Calculated properties

formula  space group  functional  result  experimental value
F6 Mn1 Pu1  Cmcm, #63  r2SCAN+U  calculated density 4.13 g/cm^3  -
monoclinic NaSbS2  C2/c, #15  DFT-r2SCAN  calculated density 3.56 g/cm^3; decomposition energy ΔEd (compound minus competing phases) -55 meV/atom; cohesive energy 3.19 eV/atom  NaSbS2 (β, NaCl type, high-temperature modification, Fm-3m): density = 3.54 g/cm³ (directly measured, not X-ray density)
Cs2AgBiCl6 double perovskite  -  DFT-r2SCAN  calculated density 4.17 g/cm^3; decomposition energy ΔEd (compound minus competing phases) -19 meV/atom; cohesive energy 3.02 eV/atom  -
F6 Mn1 Nb1  P-1, #2  r2SCAN+U+rVV10  calculated density 3.96 g/cm^3; decomposition energy ΔEd (compound minus competing phases) 1 meV/atom  -
Cl6 Li1 Ni1 W1  P222_1, #17  r2SCAN+U+rVV10  calculated density 3.93 g/cm^3; decomposition energy ΔEd (compound minus competing phases) 74 meV/atom  -
LiSr4CuO4(CO3)2  I-42m  DFT-r2SCAN  calculated density 4.51 g/cm^3; decomposition energy ΔEd (compound minus competing phases) -16 meV/atom; cohesive energy 5.47 eV/atom  -
MoSiO5  P4/nmm  DFT-r2SCAN  calculated density 3.94 g/cm^3; decomposition energy ΔEd (compound minus competing phases) 107 meV/atom; cohesive energy 5.87 eV/atom  -
NaOH·3H2O  Cm  r2SCAN+rVV10  calculated density 1.62 g/cm^3; decomposition energy ΔEd (compound minus competing phases) 21 meV/atom; cohesive energy 3.58 eV/atom  -
Na1 Pt1 Sb1  P6_3/mmc, #194  r2SCAN+rVV10  calculated density 9.82 g/cm^3; decomposition energy ΔEd (compound minus competing phases) 84 meV/atom; cohesive energy 3.82 eV/atom; N(EF) 0.35 per eV per atom  -
Ni1 Sn1  P6_3/mmc, #194  DFT-r2SCAN  calculated density 8.67 g/cm^3; decomposition energy ΔEd (compound minus competing phases) -20 meV/atom; cohesive energy 4.17 eV/atom; N(EF) 0.49 per eV per atom  -
Os1 Pt1 W1  Pnma, #62  DFT-r2SCAN  calculated density 21.01 g/cm^3; decomposition energy ΔEd (compound minus competing phases) 136 meV/atom; cohesive energy 7.32 eV/atom; N(EF) 0.80 per eV per atom  -
Hf3 S1  I-4, #82  r2SCAN+rVV10  calculated density 12.71 g/cm^3; decomposition energy ΔEd (compound minus competing phases) 111 meV/atom; cohesive energy 6.57 eV/atom; N(EF) 0.63 per eV per atom  -